Simulation summary

- 6H-ZnS, P63mc starting geometry (form 1): PBE0@PBE theoretical band gap 4.19 eV [measured: band gap = 3.84 eV (6H)]